compound	case	theory	remark	ground-state q_Bader(C) [e]	Bader atomic charge q(C) in the core-hole final state, hole charge counted [e]	core-hole-induced increase in the adsorbate's Bader electron count (overestimates CT)	initial-state C 1s CLS range over like atoms (max − min) [eV]
H–Si(100)(2×1) with one Si–H bond per dimer atom	C atom (in C3H7O; bonded to 3 H and C; one of 2 alike) of reacted acetone (turned into C3H7O (with H from the slab, on Si)), coverage 0.85 × 10¹⁴ cm⁻²	r2SCAN on r2SCAN+rVV10 geometries	other products may be lower	0.10	-1.10	0.11	0.06